Simulation summary

Within LDA, LaLuTa2O8 (space group #5) (remark: doubtful) is found to have a CBM effective mass of 1.34 m0. Cs2K2OAt2 (space group I4/mmm) (on the lattice of Cs2Rb2OAt2) was studied in r²SCAN (remark: without LO-TO splitting), where its highest optical phonon frequency at Γ equals 277 cm⁻¹. HfTiNi2Ge4 (space group #99) (at a pressure of 10 GPa) was studied in GGA-PBEsol, where its DOS within ~0.2 eV of E_F equals 0.640 states/eV per atom. Within r²SCAN, Pd7In (space group I4/mmm) (+2% uniaxial strain along [100]) is found to have a unit-cell parameter c of 15.79 Å, a ρ_calc of 11.54 g/cm3, a mean nearest-neighbor separation of 2.766 Å, a minimum distance from Pd to its nearest neighbors of 2.756 Å, a longest Pd–neighbour distance in the first coordination sphere of 2.831 Å and a mean lateral strain ε_lat of -0.858 %. Within HSE06, SmNi2P2 (space group Fmmm) is found to have a DOS within ~0.4 eV of E_F of 0.301 states/eV per atom and a largest on-site spin moment of 5.134 Bohr magnetons. Within r²SCAN, CaPdO3 (space group #186) (remark: doubtful) is found to have a CBM effective mass of 3.04 m0. Sc3PdN (space group #140) was studied in r2SCAN+rVV10, where its DOS within ~0.2 eV of E_F equals 0.968 states/eV per atom. Within LDA, Sr2SeTe (space group #166) is found to have a theoretical band gap of 1.69 eV.